{"compound": "short-circuited metal-insulator-metal stack (metal: Cu(111), insulator: wurtzite Ga0.67Sc0.33N(0001))", "system": "8 cation planes thick, ordered alloy with zigzag chains of the rarer cation, fcc Cu strained to fit the film, abrupt single-domain model", "method": "r2SCAN+rVV10", "remark": "not checked against measurements", "P⊥ (E = 0, mid-film structure, vs. layered hexagonal) [μC/cm2]": 114.9, "electric displacement D at the film center [μC/cm2]": 115.0, "mid-film strain along the film normal, referenced to bulk with identical in-plane lattice constants [%]": 0.1, "average out-of-plane polar cation–anion displacement in the bulk [angstrom]": 0.58}